Crystal & Symmetry & Case & Method & Remark & Highest Γ-point phonon frequency [1/cm] \\
\hline
rhombohedral Pb5SiC2 & #160 & - & PET-OMat-S (machine-learned potential) & without LO-TO splitting & 466 \\
orthorhombic InAl2As3 & #44 & at 1 GPa & GGA-PBEsol & without LO-TO splitting & 358 \\
orthorhombic ScInZr2B4 & #65 & - & HSE06 & without LO-TO splitting & 514 \\
tetragonal SnPb2CGe2 & #119 & - & r²SCAN & without LO-TO splitting & 414 \\
tetragonal C3Si2 & #141 & - & GFN1-xTB (tight binding) & without LO-TO splitting & 968 \\
orthorhombic Ga3AlAs2P2 & #35 & - & r²SCAN & without LO-TO splitting & 421 \\
rhombohedral ordered Ga0.4Al0.6Sb & #160 & - & GGA-PBEsol & without LO-TO splitting & 324 \\
tetragonal La4Ag3Zn & #123 & at 8 GPa & HSE06 & without LO-TO splitting & 147 \\
PtRhCuAl & P42/mmc & - & GGA-PBEsol & without LO-TO splitting & 375 \\
cubic ordered RbCl0.25Br0.75 & #221 & -2.4% uniaxial strain along [110] & PET-MAD-S 1.6+D3(BJ) (machine-learned potential) & without LO-TO splitting & 110 \\
orthorhombic Sr2CdO3 & #71 & - & r²SCAN & without LO-TO splitting & 405 \\
tetragonal Sn2PbSi & #122 & +2% uniaxial strain along [110] & GGA-PBEsol & without LO-TO splitting & 313 \\